First-principles data

1. reaction HfCp2Cl2* + SiCl3* → HfCp2Cl* + SiCl4* on Si-terminated HfSi(210) (axes b < c < a): RPBE//rev-vdW-DF2 (remark: only an estimate, as no saddle converged; further bonds break past the saddle; the top lies below the separated reactants or products) activation energy Ea (reference: reactants adsorbed separately) 1.63 eV
2. gaseous Se(CF3)2, name: bis(trifluoromethyl)selenium: G0W0@ωB97X-D3(BJ)//ωB97X-D3(BJ) IE of occupied level 1, numbered from the top with degenerate levels merged 10.6 eV, IE of occupied level 2, numbered from the top with degenerate levels merged 13.0 eV, IE of occupied level 3, numbered from the top with degenerate levels merged 13.6 eV, IE of occupied level 4, numbered from the top with degenerate levels merged 15.8 eV, IE of occupied level 5, numbered from the top with degenerate levels merged 16.3 eV, IE of occupied level 6, numbered from the top with degenerate levels merged 16.6 eV